{"formula": "gas-phase dissociative electron attachment e⁻ + PdH(hfac) → Pd(hfac)⁻ + H", "case": "hfac: hexafluoroacetylacetonato", "xc": "r2SCAN-D4//ωB97X-D3(BJ)", "remark": "not checked against measurements", "Eth (thermochemical, 0 K) [eV]": 0.58}
{"formula": "gas-phase dissociative ionization e⁻ + Ti(allyl)Cl3 → Ti(allyl)Cl2 + Cl⁺ + 2 e⁻", "xc": "CCSD(T)//ωB97X-D3(BJ)", "remark": "not checked against measurements; some of this molecule's thresholds have a large triples correction", "Eth (thermochemical, 0 K) [eV]": 16.51}
{"formula": "gas-phase dissociative electron attachment e⁻ + SbH(NEtMe)2 → Sb(NEtMe)2⁻ + H", "xc": "PBE0-D3(BJ)//ωB97X-D3(BJ)", "remark": "not checked against measurements", "Eth (thermochemical, 0 K) [eV]": 1.55}
{"formula": "gas-phase dissociative ionization e⁻ + NbF4(NEtMe) → NbF3(NEtMe)⁺ + F + 2 e⁻", "xc": "PBE0-D3(BJ)//ωB97X-D3(BJ)", "remark": "not checked against measurements", "Eth (thermochemical, 0 K) [eV]": 11.93}
{"formula": "gas-phase dissociative ionization e⁻ + P(OH)(OiPr)2 → P(OH)(OiPr)⁺ + OiPr + 2 e⁻", "xc": "B2GP-PLYP-D3(BJ)//ωB97X-D3(BJ)", "remark": "not checked against measurements", "Eth (thermochemical, 0 K) [eV]": 10.47}
{"formula": "the gas-phase dissociative electron attachment e⁻ + YCl3(py) → YCl2(py) + Cl⁻", "case": "py: pyridine", "xc": "ωB97M-V//ωB97X-D3(BJ)", "remark": "not checked against measurements", "Eth (thermochemical, 0 K) [eV]": 1.64}
{"formula": "the gas-phase dissociative electron attachment e⁻ + Sn(NHMe)(NEtMe) → Sn(NEtMe) + NHMe⁻", "xc": "CCSD(T)//ωB97X-D3(BJ)", "remark": "not checked against measurements", "Eth (thermochemical, 0 K) [eV]": 2.51}
{"formula": "the gas-phase ion-pair formation e⁻ + YPhCl2 → YPhCl⁺ + Cl⁻ + e⁻", "xc": "CCSD(T)//ωB97X-D3(BJ)", "remark": "not checked against measurements", "Eth (thermochemical, 0 K) [eV]": 7.69}